Simulation summary

## Y3C2, (11-20) film, about 7 Å thick
GGA-PBEsol results
density of electronic states g(E) within roughly 0.2 eV on either side of the Fermi level: 0.409 states/eV per atom

## intermetallic Ta5Cu (C2/m), (110) surface plane, 12.8 Å thin film
HSE12s results
vacuum work function: 3.8 eV

## tantalum tin selenide TaSnSe2 (P63/mmc), (11-20) surface plane, 6.8 Å thin film
r²SCAN results
mean distance to the closest neighbouring atom: 2.632 Å
geometric slab thickness excluding atomic radii: 5.431 Å
shortest nearest-neighbor distance: 2.456 Å

## scandium cobalt indium germanide Sc3CoIn3Ge2 (P31m), point defect Pb_Ge, sublattice concentration 1/6
LDA results
density of electronic states g(E) within roughly 0.4 eV on either side of the Fermi level: 0.490 states/eV per atom

## intermetallic MgIrZn (I4mm), (110) surface plane, 17.8 Å thin film
GGA-PBEsol results
vacuum work function: 4.4 eV

## tantalum tungsten molybdenum selenide TaWMoSe6 (Cm)
r²SCAN-L results
density of electronic states g(E) within roughly 0.2 eV on either side of the Fermi level: 0.380 states/eV per atom

## Ta9Co2S6 (P-62m), Ni substituting for Co, 1 in 4
HSE results
density of electronic states g(E) within roughly 0.4 eV on either side of the Fermi level: 0.347 states/eV per atom

## HfGeO4 (I41/amd)
HSE results
cell parameter a: 6.645 Å
c-axis lattice parameter: 6.233 Å
density: 7.605 g/cm³
mean distance to the closest neighbouring atom: 1.798 Å
average distance between Ge and its 4 nearest neighbours: 1.737 Å

## intermetallic ScRhPtIn, (100) slab, thickness of about 11 Å, with substitution of the outermost In by Ga
r²SCAN results
density of electronic states g(E) within roughly 0.2 eV on either side of the Fermi level: 0.425 states/eV per atom

## intermetallic Pt2Pd8Sn (C2/m), (001) surface plane, 17.8 Å thin film
r²SCAN+rVV10 results
density of electronic states g(E) within roughly 0.2 eV on either side of the Fermi level: 1.252 states/eV per atom

## molybdenum bismuth fluoride MoBiF6 (R-3)
HSE results
m_e*: 0.79 m₀

## β-Al2TiO5 (Cmcm), Mn substituting for Ti, 1 in 6
OFR2 results
remark: doubtful: it includes the strain energy of another functional's geometry
substitution energy E_sub: 4.3 eV

## dicobalt boride (Co2B) (I4/mcm), sodium-for-cobalt substitution, 1 in every 16 substituted
r²SCAN+rVV10 results
substitution energy E_sub: 3.4 eV

## Pb6SnSSe6 (Cm), neutral point defect V_Se (site 2 of 6), supercell of 42 atoms
r²SCAN results
mean radial shift ⟨Δr⟩ of the defect's first neighbours (negative if inward): -0.114 Å
maximum atomic displacement in the host lattice: 0.195 Å

## Mg2GeO4 (Pbam), (010) surface plane, 9.0 Å thin film
HSE results
calculated smallest direct gap: 5.070 eV
experiment: Mg2GeO4 (spinel, Fd-3m): optical gap = 5.1 eV (film, spectroscopic ellipsometry)

## niobium telluride Nb3Te4 (P63/m), point defect Ca_Nb, sublattice concentration 1/12
r²SCAN+D3(BJ) results
density of electronic states g(E) within roughly 0.4 eV on either side of the Fermi level: 0.403 states/eV per atom

## full-Heusler LiRhGa2, neutral point defect V_Rh, pure-element reservoirs, 64-atom supercell
r²SCAN results
E_form: 1.9 eV

## Pb2SeO4F2 (C2/c), (110) surface plane, 8.7 Å thin film
GGA-PBEsol results
calculated electronic band gap: 3.3 eV

## monoclinic Ga2Se3
HSE results
calculated largest E_g near the Fermi energy: 2.099 eV
calculated E_LUMO − E_HOMO: 2.099 eV
experiment: band gap = 2.04 eV (β, 77 K, indirect, electroabsorption)

## Cs4RuO4 (I4/m), (001) surface, 8.8 Å film
HSEsol results
remark: not the ground state
calculated electronic band gap: 1.9 eV

## zirconium aluminum oxide Zr3AlO (Cmcm), neutral point defect V_Al, supercell of 30 atoms
GGA-PBEsol results
density of electronic states g(E) within roughly 0.4 eV on either side of the Fermi level: 0.667 states/eV per atom

## zinc arsenide ZnAs2 (Pna21)
B1WC results
median photon energy hν for optical transitions: 4.593 eV

## Ba2CuGe2O7 (P-421m), (100) surface plane, 8.5 Å thin film
HSE results
calculated electronic band gap: 2.4 eV

## lanthanum hafnium oxide La4Hf3O12 (R-3)
r²SCAN results
V/N: 14 Å³ per atom

## D022 NbPd3 (I4/mmm)
optPBE-vdW results
density of electronic states g(E) within roughly 0.4 eV on either side of the Fermi level: 0.526 states/eV per atom

## francium sodium iron chloride Fr2NaFeCl6 (Fm-3m), (110) surface plane, 7.3 Å thin film
r²SCAN results
E_surf: 0.2 J/m²

## intermetallic MnFe3Co (Cm)
MACE-MPA-0 (machine-learned potential) results
min. optical phonon freq. at Γ (imag. as negative): 120.3 1/cm

## intermetallic Ag2In3Sn3 (C222)
HSEsol results
density of electronic states g(E) within roughly 0.4 eV on either side of the Fermi level: 0.337 states/eV per atom

## stannite Cu2HgSnS4, point defect Si_S, 6.25% Si substitution
HSE results
calculated E_LUMO − E_HOMO: 0.000 eV

## barium vanadium oxide BaV3O8 (P21/m), point defect La_Ba, sublattice concentration 1/4
HSE results
calculated E_LUMO − E_HOMO: 0.508 eV
total spin moment m_s of the cell: 5 μB
max. atomic spin moment m_s: 0.834 μB

## La2Fe3 (P-3m1), Mn substituting for Fe (6-fold site), 1 in 18
r²SCAN results
density of electronic states g(E) within roughly 0.4 eV on either side of the Fermi level: 0.975 states/eV per atom
DOS spin polarization near E_F: -26.64 %
total spin moment m_s of the cell: 37.26 μB
max. atomic spin moment m_s: 3.046 μB

## intermetallic Y3FeAg, (010) slab, film thickness ~8 Å, plane indexed on the ordered lattice, Au replacing the outermost Ag atoms
GGA-PBEsol results
mean distance to the closest neighbouring atom: 2.569 Å
thickness d from the bottommost to the topmost atom: 5.890 Å
substituent–host nearest-neighbor distance in the film: 2.914 Å